First-principles data

[ωB97M-V/SMD//B3LYP-D4] reaction of the F⁻ anion with Ge(SiH3)(OH)2–SiH3 (model compound for SiGe) that cleaves the Ge–Si linkage in water, with 2 extra explicit water molecules and 1 M etchant, via an associative route (remark: this method missed its lab check): Gibbs energy of the reactant complex relative to the separated reactants (25 °C) = 7.3 kJ/mol, Gibbs energy of the first transition state relative to the separated reactants (Ge-F forms, 25 °C) = 27.2 kJ/mol, Gibbs energy of the first intermediate relative to the separated reactants (adduct, 25 °C) = 22.8 kJ/mol, Gibbs energy of the second transition state relative to the separated reactants (Ge-Si breaks, 25 °C) = 105.8 kJ/mol, Gibbs energy of the second intermediate relative to the separated reactants (with the bond broken and a new group on the center, 25 °C) = 100.4 kJ/mol, Gibbs energy of the third transition state relative to the separated reactants (H transfer, 25 °C) = 107.5 kJ/mol
[DFT-r2SCAN] amorphous InGaO_x (In/Ga = 3/1), Ga atom (bonded to 4 O; 3.49 Å from the defect) at an O vacancy (charge +2; the missing O was bonded to 3 In and 1 Ga; nearest metals In at 2.4 Å, In at 2.4 Å, In at 2.7 Å, Ga at 3.0 Å and Ga at 3.5 Å) (remark: such values missed their lab check; a learned potential made the glass; includes a lasting rearrangement of the glass): quadrupole coupling C_Q of ⁷¹Ga = 17.0 MHz, field-gradient asymmetry η = 0.60
[DFT-r2SCAN] hexagonal Al3Ir in No. 194, hop of a host Al atom into an adjacent Al vacancy, diffusion step of 2.64 Å between crystallographically equivalent Al sites, Wyckoff position 4f, displacement 0, 0, 0.34 in lattice coordinates (remark: not checked against measurements; the lattice has imaginary phonons in one or more functionals; sensitive to the k-points): energy barrier = 0.68 eV
[r2SCAN+rVV10] clean TiN(100), reaction Si2Cl6 → Si(SiCl3)Cl2* + Cl*, surface cell area 1.16 nm² (remark: an unconfirmed saddle): Si-Cl distance at the transition state (a bond that the reaction breaks) = 2.95 Å, lower bound on the transition state's imaginary frequency = 37 cm-1
[HSE06 on r2SCAN+rVV10 geometries] In/Nb co-doped orthorhombic Pbcn HfO2 with 6.25% In and 6.25% Nb on the cation sites, no applied stress, one SQS realization with cell contents Hf28In2Nb2O64 (remark: not checked against measurements): energy relative to the polar Pca21 phase = -21.5 meV per formula unit
[ωB97M-V without VV10//ωB97X-D3(BJ)] gaseous IrBr(CO), name: bromo(carbonyl)iridium: dipole moment = 2.74 D
[harmonic transition-state theory on RPBE//rev-vdW-DF2] Al(CH3)3* → Al(CH3)2* + CH3* on acac-precovered, Al-terminated θ-CuAl2(001) (2.2 acac/nm²), 1.83 nm² cell, acac: acetylacetonate (remark: the surface itself rearranges; the layer rearranges into a higher form than its reference, and a lower one may exist; the layer has a lower arrangement that the search missed; the barrier may be too low, as DFT didn't follow the whole path; getting through the layer probably has a higher barrier): log10 of the backward rate constant in s⁻¹ (300 °C, per site at unit coverages) = 4.8
[B2GP-PLYP-D3(BJ)//ωB97X-D3(BJ)] gaseous Ir(O2CH)2⁻, singlet, anion of: bis(formato)iridium (remark: a ground state's spin is unsure): electronic energy of the triplet relative to the singlet = 0.10 eV
[DFT-r2SCAN] perfect crystal of CsCl-type NiAl, minimal cell that admits no slip, under tension along the (111) plane normal at 0 K, no transverse strain or shear, positive stress means tension: normal stress (at 18% strain) = 28.6 GPa, normal stress (at 21% strain) = 29.4 GPa, normal stress (at 24% strain) = 29.8 GPa, normal stress (at 27% strain) = 29.9 GPa, normal stress (at 27.75% strain) = 29.8 GPa, normal stress (at 28.5% strain) = 29.7 GPa
[r2SCAN+rVV10] 2H-WSe2 in P63/mmc, Cu on W's site: Bader charge of the Cu atom (defect charge +1) = 0.50 e, Bader charge of the Cu atom (defect charge 0) = 0.48 e, Bader charge of the Cu atom (defect charge -1) = 0.49 e, Bader charge of the Cu atom (defect charge -2) = 0.49 e
[DFT-PBEsol] B1-phase Al0.75Sc0.25N with Zr occupying 12.5% of the cation sites and 4.17% of the cation sites vacant for charge compensation, no applied stress, one SQS realization with cell contents Al28Sc12Zr6N48 (remark: the same calculation in HSE06 missed its lab check): calculated band gap (counting any defect levels) = 0.4 eV
[RPBE//rev-vdW-DF2] an adlayer of Cp on Si-terminated MnP-type RhSi(011) (axes b < a < c), 1.58 nm² cell (remark: not checked against measurements; a forced packing, past saturation): mean formation energy per adsorbate (5.7 per nm², against CH4(g) and H2(g)) = 7.74 eV
[LAK ΔSCF on r2SCAN geometries] amorphous SiO2 between TaN(001) electrodes with 4.0 more O per nm², mean line of the regular N atoms inside the electrode in a stack (remark: one small model of the interface): core-level N 1s binding energy (from the Fermi level, calibrated to one measured line) = 397.99 eV
[DFT-r2SCAN] reduced-density amorphous InGaZnO4 (ρ = 5.24 g cm⁻³), In atom (bonded to 5 O; to 4 O without the defect; 3.87 Å from the defect) at interstitial H (charge -1; as a hydroxyl; nearest metals Zn at 2.5 Å, In at 2.5 Å, In at 2.6 Å, Zn at 2.6 Å and In at 3.6 Å) (remark: such values missed their lab check, which had only other elements; a learned potential made the glass; metals trap two of the electrons, and in HSE06 such forms are almost never as stable as charge +1; includes a lasting rearrangement of the glass): quadrupole coupling C_Q of ¹¹⁵In = -176 MHz, field-gradient asymmetry η = 0.84
[optB88-vdW//rev-vdW-DF2] the reaction Si2Cl6* → SiCl2SiCl3* + Cl* on Co/Si-terminated CoSi(100) (remark: the same calculation in rev-vdW-DF2 missed its lab check): activation barrier from the adsorbed reactant = 0.11 eV, energy of the transition state relative to the gas-phase reactant = -1.67 eV
[transition-state theory on optB88-vdW//r2SCAN+rVV10] a-TiO2 with an OH site density of 4.1 sites/nm², tricarbonyl(trimethylenemethane)ruthenium adsorbed on a full inhibitor layer of acetylacetone (enol) (bound by Hacac + OH* → C5H7O2* + H2O; 2.0 per nm²), at a gas pressure of 10 Pa, in a 1.46 nm² simulation cell (remark: not checked against measurements; one patch of a glass that a learned potential made; with estimated vibrations): log10 of the equilibrium fractional coverage by the intact molecule, ignoring reactions (250 °C) = -4.5